[DFT (r2SCAN)] AcCu2Al intermetallic in R-3m: states at Fermi level with spin-orbit coupling = 0.59 per eV per atom